{"formula": "clean α-Al2O3(0001)", "case": "surface Al atom (bonded to 3 O, and to C of the adsorbate; 0.5 Å above the adsorbate-free surface's top heavy atom) beside reacted ZnEt2 (split into C2H5Zn (on O) and C2H5 (on Al)), at a coverage of 0.73/nm²", "xc": "PBEsol ΔSCF on r²SCAN+rVV10 geometries", "remark": "its lab check passed, but had no case like this; its calibration, in a metal, may not carry over; other products may be lower", "core-level Al 2p3/2 binding energy (from the vacuum level of the adsorbate-free surface, calibrated to one measured line) [eV]": 77.21}